DFT results

InAlS₃ (space group R32, no. 155) by PBE -> directionally averaged hole effective mass (harmonic mean) 0.688 m_0, shear modulus (VRH average) 33.58 GPa, Young's modulus (Voigt–Reuss–Hill average) 88.75 GPa, elastic tensor component C11 137.7 GPa, elastic tensor component C12 70.06 GPa, elastic tensor component C13 49.29 GPa